Simulation summary

PBE run on Na2IrO3 in C2/m finished: minimum first-shell coordination distance d_min of Ir = 2.057 Å, maximum first-shell bond length around iridium = 2.072 Å